SevenNet-l3i5 (machine-learned potential) run on Zn₅MnHf₆ (No. 71) (remark: without LO-TO splitting) finished: top zone-centre optical mode = 180 cm^-1